## Mg2SnSe4 [Fd-3m, no. 227], biaxially strained by +1.6% in the (001) plane
DFT (PBEsol) results
total energy per atom referenced to zero strain: 2.087 meV/atom
average in-plane stress (tensile positive): 0.896 GPa

## LaYMn2CSi2 [Cm, no. 8]
PET-OMat-S (machine-learned potential) results
heat of formation: -0.60 eV/atom

## Au2PbGa2 [P63/mmc]
HSE06 hybrid DFT results
elastic tensor component C11: 90.61 GPa
elastic tensor component C12: 62.79 GPa
elastic tensor component C13: 53.35 GPa
elastic tensor component C33: 125.8 GPa
elastic tensor component C44: 20.34 GPa

## Ba2TiBiSe6 [R-3, no. 148], at the lattice parameters of Sr2TiBiSe6
HSE06 hybrid DFT results
remark: doubtful: the average over energy may be far from the value at the Fermi level itself, and can even change the other way
N(E) within ~0.2 eV of EF: 0.460 states/eV per atom

## TaWMo2Co12 [P-6m2, no. 187], (0001) in-plane biaxial strain of +2%, no out-of-plane cell relaxation
MACE-MPA-0 (machine-learned potential) results
total energy per atom referenced to zero strain: 15.95 meV/atom
average in-plane stress (tensile positive): 10.33 GPa

## CO2 [Pa-3, no. 205]
HSE06+D3 results
CBM effective mass: 0.71 mₑ

## BaLaCuS2Se [Cmcm, no. 63]
BLYP results
theoretical bandgap: 1.40 eV

## C15 TiCr2
HSEsol results
theoretical bandgap: 0.00 eV